Crystal	System	Functional	Remark	Jump barrier into an adjacent copper vacancy [eV]
substitutional K on the Cu site in amorphous Cu50Ta50	mean of the per-site values	RPBE on r2SCAN geometries	not checked against measurements; a learned potential made the glass; only 1 site gave a value; sites were chosen for an easy hop of the host's atom	0.10